ordered Na0.5Li0.5N3 [P-1] by r2SCAN → energy of formation -0.14 eV per atom
Fe3IrP2 [Pmc2_1] by r2SCAN → energy of formation -0.30 eV per atom
tetragonal CsAgCl2 by r2SCAN → energy of formation -1.47 eV per atom
LiSc2Al3 [P-3m1] by PBE → energy of formation -0.33 eV per atom
Au4Al [P4/mnc] by r2SCAN → energy of formation -0.11 eV per atom
NaGaBr2Cl2 [Cmcm] by r²SCAN+rVV10 → energy of formation -1.45 eV per atom
MgNi(CO3)2 [R-3] by r2SCAN → energy of formation -1.81 eV per atom
AuGaBi [P4/nmm] by PBE → energy of formation -0.10 eV per atom
SrAl2 [Imma] by r2SCAN → energy of formation -0.30 eV per atom
BaSiB2O6 [Cc] by r2SCAN → energy of formation -2.86 eV per atom
Ba3Co(CN)3 [P6_3/m] by PBE → energy of formation -0.61 eV per atom
Li2MgGeS4 [Pc] by r2SCAN → energy of formation -1.21 eV per atom
Tl4MnBr6 [Im-3m] by r²SCAN+U+rVV10 → energy of formation -0.96 eV per atom
La2MnO4 [I4/mmm] by r2SCAN → energy of formation -3.09 eV per atom
rosiaite (lead metaantimonate) by r²SCANh → energy of formation -1.54 eV per atom
hexagonal molybdenum disilicide by PBE → energy of formation -0.47 eV per atom [experiment: MoSi2 (I4/mmm): formation enthalpy = -130 kJ/mol]
LuYMn2Co8 [P6/mmm] by r2SCAN → energy of formation -0.12 eV per atom
LuAlO3 [C2/c] by PBE → energy of formation -3.23 eV per atom
Mn6Au2Sn [I4/mmm] by r2SCAN → energy of formation -0.22 eV per atom
Cs2WSe4 [I4_1/a] by r2SCAN → energy of formation -1.00 eV per atom
Ba3Pt [R-3] by HSE06 → energy of formation -0.57 eV per atom
MgCoFe4O8 [R3m] by r²SCAN+U → energy of formation -1.84 eV per atom
NbIrGe [Pnma] by PBE → energy of formation -0.53 eV per atom
Ti6MoIr [Pm-3] by r2SCAN → energy of formation -0.24 eV per atom